Computed values

a WN(101̄0) contact on Ge₃N₄(101̄0) was studied in r2SCAN+rVV10 with HSE06 band edges (remark: this method failed a lab check: a barrier's change between two metals on one substrate), where its n-type barrier height equals 1.72 eV and its p-type barrier height equals 2.10 eV. P-3m1 TiSe2(0001) on I4/mcm CuAl2(110) was studied in r2SCAN+rVV10, where its ideal work of separation equals 0.787 J/m^2, its minimum distance across the interface d_min equals 2.44 Å and its contact potential difference Φ(TiSe₂) − Φ(CuAl₂) equals 1.03 eV. Fe1 Ga1 Mn1 (Pnma) was studied in r2SCAN+rVV10, where its interfacial adhesion work W_adh with Zn(0001) at the r²SCAN+rVV10 level equals 2.34 J/m^2, its excess energy per unit area of the interface with zinc (0001) at the r²SCAN+rVV10 level equals 0.19 J/m^2 and its ratio of work of adhesion to work of cohesion for the interface with Zn(0001) (DFT, r2SCAN+rVV10) equals 1.968. a film of LaMg₃(111) on ThSiO₄(110) was studied in r2SCAN+rVV10 (remark: this method failed a lab check: work of separation), where its ideal work of separation equals 1.32 J/m^2. Fm-3m Al(111) on P63/mmc BaAgSb(10-10), fit 2 was studied in r2SCAN+rVV10 (remark: this method failed a lab check: work of separation), where its ideal work of separation equals 0.798 J/m^2. Zn(0001) in contact with TaN-ended Ta₂N(101̄1) was studied in r2SCAN+rVV10, where its ideal work of separation equals 1.92 J/m^2, its interfacial work of adhesion (bounded above by 2γ of the metal) equals 1.15 J/m^2, its contact angle θ equals 0 ° and its interfacial separation equals 1.98 Å. Within r2SCAN+rVV10 with HSE06 band edges, the AuAl₂(111)/MoTe₂ monolayer contact (remark: this method failed a lab check: a barrier's change between two contacts, against spectra) is found to have an n-type barrier height of 0.549 eV and a p-type barrier height of 0.826 eV. Within r2SCAN+rVV10 with HSE06 band edges, Ag₂SO₄(001) on Ba₃V₂O₈(0001) is found to have a valence-band edge of Ag₂SO₄ above that of Ba₃V₂O₈ of -0.629 eV and a conduction-band edge of Ag₂SO₄ above that of Ba₃V₂O₈ of -2.81 eV. Within r2SCAN+rVV10, a film of Au(111) on Tl₂PtCl₆(111) (remark: this method failed a lab check: work of separation) is found to have an ideal work of separation of 0.612 J/m^2. Within r2SCAN+rVV10, a film of PtSi(101) on cubic LaAlO₃(110) (remark: this method failed a lab check: work of separation) is found to have an ideal work of separation of 1.32 J/m^2. Within r2SCAN+rVV10 with HSE06 band edges, hexagonal MoS₂(0001) on ZnTe(110), coincidence cell 3 is found to have a valence-band edge of MoS₂ above that of ZnTe of -0.218 eV and a conduction-band edge of MoS₂ above that of ZnTe of -0.805 eV. a film of Ag(100) on Pt(100), coincidence cell 3 was studied in r2SCAN+rVV10, where its ideal work of separation equals 3.91 J/m^2, its minimum distance across the interface d_min equals 2.86 Å and its contact potential difference Φ(Ag) − Φ(Pt) equals -1.53 eV. Within r2SCAN+rVV10, a film of Si(100) on SnO(001) is found to have an ideal work of separation of 1.42 J/m^2, a minimum distance across the interface d_min of 2.57 Å and an interface dipole (ID) of 0.928 eV. a film of TbTe(100) on SrAgP(101̄4) was studied in r2SCAN+rVV10, where its minimum distance across the interface d_min equals 2.84 Å and its interface dipole (ID) equals 0.398 eV. Within r2SCAN+rVV10, Ag(111) in contact with LaInO₃(100) is found to have an interfacial separation of 2.09 Å. Within r2SCAN+rVV10, P6/mmm TaB2(0001) on Pbcm PbO(100) (remark: this method failed a lab check: work of separation) is found to have an ideal work of separation of 1.41 J/m^2. P63/m Sr3GaN3(10-11) on I-42d AgAlTe2(101) was studied in r2SCAN+rVV10 with HSE06 band edges, where its valence-band edge of Sr₃GaN₃ above that of AgAlTe₂ equals 0.130 eV and its conduction-band edge of Sr₃GaN₃ above that of AgAlTe₂ equals -0.411 eV. Within r2SCAN+rVV10 with HSE06 band edges, BaO₂(001) on hexagonal GaN(101̄0), coincidence cell 2 is found to have a valence-band edge of BaO₂ above that of GaN of -0.332 eV and a conduction-band edge of BaO₂ above that of GaN of 0.326 eV. K(110) on TiAl-ended Ti3AlC(001) (antiperovskite structure) was studied in r2SCAN+rVV10, where its ideal work of separation equals 0.750 J/m^2, its interfacial work of adhesion (bounded above by 2γ of the metal) equals 0.265 J/m^2, its contact angle θ equals 0 ° and its interfacial separation equals 3.22 Å. Within a dielectric-dependent hybrid + SOC, KNbO3/K0.5Na0.5SbO3 on SrTiO3(001) (remark: this method failed a lab check: barrier for electrons) is found to have a conduction-band edge of K₀.₅Na₀.₅SbO₃ above that of KNbO₃ of -0.997 eV. YVO₄(110) on B₆P(0001) was studied in r2SCAN+rVV10 with HSE06 band edges, where its valence-band edge of YVO₄ above that of B₆P equals -2.84 eV and its conduction-band edge of YVO₄ above that of B₆P equals -1.59 eV. P42/ncm AuI(001) on I4/mmm Sr2TiO4(001) was studied in r2SCAN+rVV10, where its ideal work of separation equals 0.354 J/m^2, its minimum distance across the interface d_min equals 2.96 Å and its interface dipole (ID) equals 0.877 eV. tetragonal BaTiO₃(100) on Rb₂HgO₂(001), coincidence cell 2 was studied in r2SCAN+rVV10 with HSE06 band edges, where its valence-band edge of BaTiO₃ above that of Rb₂HgO₂ equals -1.84 eV and its conduction-band edge of BaTiO₃ above that of Rb₂HgO₂ equals -1.95 eV. Within r2SCAN+rVV10, a film of Pt(100) on NdCuS₂(011) is found to have a minimum distance across the interface d_min of 2.27 Å and an interface dipole (ID) of 1.17 eV.